Simulation summary

Formula	Space group	Functional	Remark	Mixing energy relative to Zr4AsSe5 and Zr4AsS5 in the C2/m structure [meV/atom]
Zr4AsSe3S2	C2/m, No. 12	TM	doubtful: it includes the strain energy of another functional's geometry	-2.713